Within HSE06 + SOC, conduction-band electrons in tetragonal Ag$_{2}$ZnGeTe$_{4}$ (I$\bar{4}$) is found to have a max. power factor/τ (T = 300 K) of 5.4 ×10¹⁰ W/(m K² s), a max. power factor/τ (T = 600 K) of 15 ×10¹⁰ W/(m K² s) and a max. power factor/τ (T = 900 K) of 24 ×10¹⁰ W/(m K² s).
Within r2SCAN + SOC, AuN2Te (P-1, triclinic) (remark: The undoped crystal's own electrons and holes change the coefficient by 10 μV/K or more up to 10¹⁸ per cm³ at 600 K and up to 10¹⁹ at 900 K, and the second set's often at heavier doping and lower temperature too. Those values hang on the gap, and on giving electrons and holes the same relaxation time. r2SCAN usually makes a gap too narrow. HSE06 gives these bands a gap of 1.13 eV) is found to have an intrinsic Seebeck coefficient along the direction of highest electrical conductivity at 600 K of -274 uV/K, an intrinsic Seebeck coefficient along the direction of highest electrical conductivity at 900 K of -226 uV/K, a Seebeck coeff. (intrinsic, 2nd most conductive direction, 600 K) of 390 uV/K, a Seebeck coeff. (intrinsic, 2nd most conductive direction, 900 K) of 293 uV/K, a S (undoped, third-best conducting axis, 600 K) of -666 uV/K and a S (undoped, third-best conducting axis, 900 K) of -482 uV/K.
Within r2SCAN+rVV10 and r2SCAN, BiGaSe3 (Ama2) is found to have an average ħω_LO of 21 meV.
P-type conduction in triclinic ordered CuIn$_{0.5}$Al$_{0.5}$SeS (P1) was studied in HSE06 + SOC, where its max. power factor/τ (T = 300 K) equals 16 ×10¹⁰ W/(m K² s), its max. power factor/τ (T = 600 K) equals 45 ×10¹⁰ W/(m K² s) and its max. power factor/τ (T = 900 K) equals 67 ×10¹⁰ W/(m K² s).
trigonal SrCrTeO$_{6}$ (P$\bar{3}$1c) was studied in r2SCAN and HSE06, where its static dielectric constant equals 11.0.
Cs3Se6Sr2U (C2/m, monoclinic) was studied in r2SCAN+rVV10, where its F$_{vib}$(50 K) equals 18 meV per atom, its F$_{vib}$(100 K) equals 10 meV per atom, its F$_{vib}$(200 K) equals -19 meV per atom, its F$_{vib}$(298 K) equals -61 meV per atom, its F$_{vib}$(600 K) equals -233 meV per atom and its F$_{vib}$(1000 K) equals -520 meV per atom.
orthorhombic Ca$_{2}$CdAs$_{2}$ (Cmc2$_{1}$) was studied in r2SCAN and r2SCAN+rVV10, where its static dielectric constant equals 16.9.
Within HSE06 + SOC, tetragonal Sr$_{2}$Bi (I4/mmm) is found to have an intrinsic electron or hole concentration at 300 K of 1.3e+20 cm⁻³, an intrinsic electron or hole concentration at 600 K of 2.1e+20 cm⁻³ and an intrinsic electron or hole concentration at 900 K of 2.8e+20 cm⁻³.
Within r2SCAN and r2SCAN+rVV10, monoclinic InTeS (P2$_{1}$/c) (remark: has imaginary modes) is found to have an ε$_{∞}$ of 11.0, an index of refraction of 3.32, an optical birefringence of 0.487, a sub-gap reflectivity R of 0.288, a clamped-ion polarisability of 15.2 Å³ per formula unit and a highest polar longitudinal optical phonon frequency of 304 cm⁻¹.
cubic sodium thioarsenite (P2$_{1}$3) was studied in DFT-r2SCAN, where its frequency of the highest phonon mode equals 378 cm⁻¹, its highest LO phonon frequency at Γ equals 377 cm⁻¹, its mean phonon frequency equals 170 cm⁻¹, its first-moment Debye temperature equals 326 K, its maximum phonon gap equals 80 cm⁻¹ and its zero-point vibrational energy equals 31.6 meV per atom.
Within r2SCAN + SOC, p-type conduction in monoclinic BiZnF$_{5}$ (C2/c) is found to have a max. power factor/τ (T = 300 K) of 26 ×10¹⁰ W/(m K² s), a max. power factor/τ (T = 600 K) of 50 ×10¹⁰ W/(m K² s) and a max. power factor/τ (T = 900 K) of 62 ×10¹⁰ W/(m K² s).
Within DFT-r2SCAN, tetragonal copper(I) phosphate (I$\bar{4}$2m) (remark: has imaginary modes) is found to have a most negative vibrational frequency of the lattice of -113 cm⁻¹.